1. InGaZnO4 (P2/m, No. 10), lithium at the zinc position next to nitrogen at the oxygen position (Li_Zn–N_O), with an ordered cation distribution, O site with local environment 2 Ga + 2 Zn, mean neighbour distance 2.03 Å, net spin moment 2 μB when the charge is +2 and 1 μB when it is +1, in a metastable geometry when it is +2: DFT-HSE06 (remark: one charge is never the lowest (negative U)) mass-weighted atomic displacement between the relaxed +2 and +1 charge states 4.40 amu^½ Å, maximum displacement of any atom between the q = +2 and q = +1 geometries 0.35 angstrom
2. TiSi2 (Cmcm, No. 63), vacancy-mediated migration of calcium, replacing silicon, paired with a silicon vacancy, with a < c < b: DFT-r2SCAN Bader charge on Ca at the saddle point 1.14 e, Ca magnetic moment at the saddle point 0 Bohr magnetons, saddle-point relaxation volume 11.7 Å3, minimum Ca-Si distance at the transition state 2.66 angstrom, minimum Ca-Ti distance at the transition state 2.77 angstrom
3. amorphous SiO2 with 1.4 free OH groups per nm², one impact of a neutral 50 eV Ar atom, impact at θi = 75°, aimed 1.09 Å off O lying 0.7 Å below the top and 0.87 Å off Si lying 1.7 Å below the top, slab held at 0 K: r2SCAN molecular dynamics (remark: not checked against measurements; the total energy wasn't well conserved; one trajectory, not a mean; a learned potential made the glass) exit energy of the reflected Ar 24.53 eV, E_f/Ei of the scattered Ar 49.1 %
4. Ta (Im-3m, No. 229), random distribution of Re on the Ta sublattice, N_defects/N_sites = 3.0/100: DFT-PBEsol minimum Re–Re nearest-neighbor distance 2.80 angstrom, closest Re···Ta contact 2.75 angstrom, minimum Ta–Ta nearest-neighbor distance 2.79 angstrom
5. bare, unpassivated (111) Cu2O, C atom (bonded to H, N and C; one of 2 alike) of intact adsorbed pyridine, at a coverage of 0.81/nm²: r2SCAN ΔSCF on r2SCAN+rVV10 geometries (remark: not checked against measurements; another termination may be more stable; the surface is metastable, as it has a lower form; includes a rearrangement of the slab) initial-state part of the C 1s shift (relative to C bonded to H, N and C in gaseous pyridine) 1.79 eV
6. amorphous In-Ga oxide (In:Ga = 1:1), O atom (bonded to 5 In; 3.56 Å from the defect) at an O vacancy (charge 0; the missing O was bonded to 3 In and 1 Ga; nearest metals Ga at 1.6 Å, In at 2.1 Å, In at 2.3 Å, In at 2.6 Å and In at 3.2 Å): DFT-r2SCAN (remark: such values missed their lab check; a learned potential made the glass) C_Q (e²qQ/h) of ¹⁷O 1.91 MHz, electric-field-gradient (EFG) asymmetry η 0.41
7. the transition state of the gas-phase ligand exchange RhH(CO)4 + Ga(CH3)3 → Rh(CH3)(CO)4 + GaH(CH3)2, singlet path: ωB97X-D3(BJ) Ga-H distance (forming bond) 1.65 angstrom, Mayer bond index for the forming Ga-H bond 0.67
8. reaction ScCp2Cl* → Sc(cyclo[CCHCHCHCH])CpCl* + H* on Al/Sc-terminated Al3Sc(111) precovered with 6.9 CH3 per nm², supercell area of 2.03 nm²: optB88-vdW//rev-vdW-DF2 (remark: the same calculation in rev-vdW-DF2 missed its lab check on clean surfaces' barriers; the barrier may be far too high, as the path may not begin at the reactant's lowest pose; the surface itself rearranges; the layer rearranges into a higher form than its reference, and a lower one may exist; it binds differently on the clean surface) transition-state destabilisation relative to the clean surface, both energies referenced to the gas (positive = less stable) 1.68 eV
9. a-InGaZnO (In:Ga:Zn = 1:4:1), O atom (bonded to 1 In, 1 Ga and 1 Zn; 3.74 Å from the defect) at an O vacancy holding one H (charge +1; as H on metal; the missing O was bonded to 3 Ga; nearest metals Ga at 1.7 Å, Ga at 1.9 Å, Ga at 2.4 Å, Ga at 3.6 Å and Ga at 3.8 Å): DFT-r2SCAN (remark: not checked against measurements; a learned potential made the glass; without the cell's charged background, about 0.2 eV higher per unit of positive charge; with the core hole its sign may differ) initial-state O 1s core-level binding energy shift relative to the O average in the defect-free film -1.02 eV, ΔEB(O 1s, initial state) with respect to the same site in the defect-free cell 0.09 eV
10. Al(C2H5)Cl2* dissociating to Al(C2H5)Cl* + Cl* on Al/Cu-terminated η2-CuAl(001) (b < c < a): rev-vdW-DF2 (remark: this method puts whole depositions too far uphill) reaction energy for separately adsorbed reactants and products 0.23 eV
11. a-InGaZnO (In:Ga:Zn = 3:1:2), Zn atom (bonded to 5 O and 1 H; to 5 O without the defect; 1.81 Å from the defect) at an O vacancy with one H 2.3 Å away (charge -1; as H on metal; the missing O was bonded to 3 In and 1 Ga; the metals nearest to the vacant site are Ga at 1.8 Å, In at 2.1 Å, In at 2.3 Å, In at 2.7 Å and Zn at 3.0 Å): DFT-r2SCAN (remark: not checked against measurements; a learned potential made the glass; the structure isn't a minimum in HSE06; it may ionize in a larger cell; metals trap two of the electrons, and in HSE06 such forms are almost never as stable as charge +1; without the cell's charged background, about 0.2 eV higher per unit of positive charge; with the core hole its sign may differ) initial-state Zn 1s core-level binding energy shift relative to the Zn average in the defect-free film -0.08 eV, ΔEB(Zn 1s, initial state) with respect to the same site in the defect-free cell 0.06 eV
12. hexagonal La2O3 (P-3m1), Fe on La's site, net spin 6 μB at charge +3 and 7 μB at charge +2, in a metastable form at charge +3: DFT-HSE06 (remark: the same atoms are lower as another defect; may be a broken-symmetry spin state; from an extrapolated curve; such values missed their lab check) relaxation energy in charge state +3, from the equilibrium geometry of charge state +2 0.94 eV, mean number of phonons emitted (Huang–Rhys factor) on relaxing in charge state +3 from the charge +2 geometry 33
13. the second intermediate in the aqueous cleavage of the Zr-O bond of Zr(OH)3-OZr(OH)3 (a cluster model of ZrO2) by F⁻, 1 further explicit water, etchant at 1 mol/L, a path on which the metal first binds the new group; at this point: with the bond whole and a new group other than water on the metal: B3LYP-D4/C-PCM Zr-O bond distance (bond to the leaving group) 2.168 angstrom, length of the new Zr-F bond 2.018 angstrom, angle between the newly formed bond and the leaving-group bond 176 °
14. AlN, iridium at the aluminum position (Ir_Al), net spin moment: 2 μB for charge -2, 1 μB for charge -3, metastable defect configuration for charge -3: DFT-HSE06 (remark: such values missed their lab check) full width at half maximum of the emission band at 0 K for hole capture at charge -3 0.44 eV
15. amorphous In-Ga oxide (In:Ga = 2:1), Ga atom (bonded to 4 O; to 5 O without the defect; 2.11 Å from the defect) at an O vacancy holding two H (charge +2; as one H on metal and a hydroxyl; the missing O was bonded to 1 In and 2 Ga; nearest metals Ga at 2.0 Å, Ga at 2.1 Å, In at 2.4 Å, In at 3.0 Å and Ga at 3.7 Å): DFT-r2SCAN (remark: such values missed their lab check; a learned potential made the glass) ⁷¹Ga quadrupole coupling constant (C_Q) 19.2 MHz, electric-field-gradient (EFG) asymmetry η 0.35
16. transition state for the gas-phase protolysis reaction NbCl3I2 + HI → NbCl2I3 + HCl, on the S = 0 spin surface: ωB97X-D3(BJ) modulus of the imaginary frequency ω‡ 622 cm-1, Σq_Hirshfeld (atoms of reactant 1) -0.02 e
17. WO3 in non-crystalline form, one Ar atom: r2SCAN on r2SCAN+rVV10 geometries (remark: not checked against measurements; a learned potential made the glass; its cells are open ones, with large voids; in some cells counted from a lower form of the glass) insertion energy at the most favorable site (from the gas phase, negative when bound, median across 3 cells) -0.08 eV
18. amorphous Ga-Zn oxide (Ga:Zn = 2:1), Ga atom (with a share of the trapped electrons; neighbours O at 1.91, 1.93 and 1.96 Å; nearest metal Zn at 2.37 Å; 2.37 Å from the defect) at an O vacancy holding one H (charge -1; as H on metal; the missing O was bonded to 2 Ga and 1 Zn; nearest metals Zn at 1.8 Å, Ga at 1.8 Å, Ga at 2.4 Å, Ga at 3.0 Å and Ga at 3.2 Å): HSE06 on r2SCAN geometries (remark: such values missed their lab check; a learned potential made the glass; it may ionize in a larger cell; metals trap two of the electrons) ⁷¹Ga quadrupole coupling constant (C_Q) 17.6 MHz, electric-field-gradient (EFG) asymmetry η 0.89
19. gaseous YCl2(NEt2), name: dichloro(diethylamido)yttrium: ωB97X-D3(BJ) ZPE correction 3.820 eV
20. α-SnO (P4/nmm, No. 129), potassium at the tin position next to a vacancy on the oxygen sublattice (K_Sn–V_O), charge +1, atom: K with 3 O at 2.60 to 2.62 Å, part of the defect: r2SCAN ΔSCF (remark: such values missed their lab check, which had only other elements) K 2p core-level shift with respect to K_Sn in the -1 charge state 0.77 eV, initial-state component of the K 2p XPS chemical shift, referenced to potassium substituting for tin in the -1 charge state 0.75 eV, final-state relaxation contribution to the K 2p BE shift (reference: K on the Sn sublattice at charge -1) 0.02 eV
21. wurtzite BeO (P63mc, No. 186), lithium at the beryllium position next to a hydrogen interstitial (Li_Be–H_i), lowest-energy configuration for each charge state: DD-r2SCAN (remark: not checked against measurements) relaxation volume ΔV_rel of the 0 charge state 6.7 Å3, formation energy sensitivity to equibiaxial tensile strain in the (001) plane for the defect with charge 0, ∂E_form/∂ε -186 meV/%, lowest slope of formation energy vs. tensile strain among defect orientations, uniaxial stress along [100], charge 0 -74 meV/%, rate of change of the formation energy with uniaxial-stress tensile strain along [100], q = 0, highest value over orientations -68 meV/%
22. YF3(010), ligand transfer F* + Si(CH3)4 → CH3* + SiF(CH3)3, which hands CH3 to a top Y atom (originally bonded to 8 F), 1.66 nm² cell: transition-state theory on rev-vdW-DF2//r2SCAN+rVV10 (remark: r2SCAN+rVV10 missed its lab check on barriers) log10 of the reaction rate per free site (s⁻¹) from the gas at 1 Torr and 150 °C -23.8, log10 of the reaction rate per free site (s⁻¹) from the gas at 1 Torr and 250 °C -19.2, log10 of the reaction rate per free site (s⁻¹) from the gas at 1 Torr and 350 °C -16.0, base-10 logarithm of the forward rate constant in s⁻¹ at 150 °C, with the adsorbed state as the initial state -15.6, base-10 logarithm of the forward rate constant in s⁻¹ at 250 °C, with the adsorbed state as the initial state -10.5, base-10 logarithm of the forward rate constant in s⁻¹ at 350 °C, with the adsorbed state as the initial state -7.0
23. TiCl2(OAc)⁺ + Cl + 2e⁻ channel in electron ionization of gaseous TiCl3(OAc): CCSD(T)//ωB97X-D3(BJ) (remark: not checked against measurements; some of this molecule's thresholds have a large triples correction) thermodynamic energy threshold E_thr at 0 K 11.22 eV
24. a-InGaZnO (In:Ga:Zn = 2:3:1), O atom (bonded to 1 In and 2 Ga; 3.99 Å from the defect) at interstitial H (charge -1; as a hydroxyl; nearest metals Ga at 2.1 Å, Ga at 2.3 Å, In at 2.4 Å, Zn at 2.7 Å and Zn at 3.2 Å): DFT-r2SCAN (remark: such values missed their lab check; a learned potential made the glass; the structure isn't a minimum in HSE06; metals trap two of the electrons, and in HSE06 such forms are almost never as stable as charge +1) C_Q (e²qQ/h) of ¹⁷O 4.06 MHz, electric-field-gradient (EFG) asymmetry η 0.75
25. hydroxylated α-Al2O3(0001), with 15.3 bridging OH per nm², reaction O-Si(OEt)3* + H2O → O-Si(OH)(OEt)2* + EtOH (co-reactant's ligand exchange; following O-H* + Si(OEt)4 → O-Si(OEt)3* + EtOH; the grafted Si is bonded to one O of the surface), cell area 1.37 nm²: rev-vdW-DF2//r2SCAN+rVV10 (remark: not checked against measurements) adsorption energy E_ads of the reactant (negative = exothermic) -0.59 eV, ΔE_rxn (separated reactants → separated products) 0.07 eV, reaction energy ΔE from non-interacting reactants to adsorbed products, desorption not included -0.48 eV, desorption energy E_des of the gaseous product 0.55 eV
26. bilayer of HfSSe (S-Hf-Se from the bottom) on SnS2 in AbC AcB stacking, stacking listed bottom to top, anions in uppercase, layers strained to a common in-plane lattice constant: r2SCAN+rVV10 (remark: not checked against measurements) energy of the valence band top at the Gamma point measured from the vacuum level above -6.112 eV, layer 1 character of the valence-band maximum (bottom layer = 1) 0.00 %, layer 2 character of the valence-band maximum (bottom layer = 1) 100 %, CBM at M vs. vacuum (top surface) -5.264 eV, layer 1 character of the conduction-band minimum (bottom layer = 1) 71 %, layer 2 character of the conduction-band minimum (bottom layer = 1) 29 %
27. Re_Ta in a-Ta4N, arithmetic mean over sites: RPBE on r2SCAN geometries (remark: not checked against measurements; a learned potential made the glass; some hops differ from the host atom's; sites were chosen for an easy hop of the host's atom) solute–vacancy binding energy for an adjacent Ta vacancy (positive = attraction) -0.25 eV, activation energy of the vacancy hop relative to that of Ta itself (difference in barriers minus vacancy binding) 1.05 eV
28. amorphous In-Ga-Zn oxide (In:Ga:Zn = 1:1:2), In atom (bonded to 6 O at 2.10 to 2.32 Å), defect-free, quenched sample 8: r2SCAN with semicore states (remark: such values missed their lab check, which had only other elements; a learned potential made the glass) ¹¹⁵In C_Q -139 MHz
29. Si, substitutional arsenic atom next to a silicon self-interstitial (As_Si–Si_i), N↑ − N↓ equivalent to 0 μB at q = +1 and 1 μB at q = 0: HISS (remark: it has rearranged away from the named sites; such values missed their lab check) vertical photoluminescence energy for electron capture at charge +1 0.51 eV, vertical electron photoionization energy of the defect in charge state 0 1.25 eV, vertical transition energy for radiative hole capture, initial charge state 0 0.17 eV, vertical photoionisation energy for hole release from charge state +1 0.91 eV
30. transition state of the gas-phase ligand exchange Si(CH3)4 + SiH3N(CH3)2 → Si(CH3)3(N(CH3)2) + SiH3CH3, on the S = 0 spin surface: ωB97X-D3(BJ) Si-C distance (forming bond) 2.41 angstrom, Mayer bond index for the forming Si-C bond 0.38
31. gaseous InMe(hfac), name: (hexafluoroacetylacetonato)(methyl)indium: G0W0@ωB97X-D3(BJ)//ωB97X-D3(BJ) (remark: not checked against measurements) binding energy of occupied level 25 counted down from the HOMO, degenerate levels counted once 22.1 eV, binding energy of occupied level 26 counted down from the HOMO, degenerate levels counted once 23.9 eV, binding energy of occupied level 27 counted down from the HOMO, degenerate levels counted once 24.6 eV, binding energy of occupied level 28 counted down from the HOMO, degenerate levels counted once 24.6 eV, binding energy of occupied level 29 counted down from the HOMO, degenerate levels counted once 25.0 eV, binding energy of occupied level 30 counted down from the HOMO, degenerate levels counted once 25.7 eV
32. rearranged configuration of F- and NH-bearing amorphous Si3N4, one impact of a neutral 25 eV Ne atom, along the normal, straight-in line passing 1.77 Å from H (z = +0.7 Å) and 1.30 Å from N (z = 0), z from the top, slab at 0 K, when the projectile feels its largest force: r2SCAN molecular dynamics (remark: one trajectory, not a mean; a learned potential made the glass) net force on the projectile 29.0 eV/Å, distance between the projectile and the nearest Si atom 1.47 angstrom, projectile depth below the topmost host atom (negative if above) 0.20 angstrom, projectile kinetic energy Ek 6.47 eV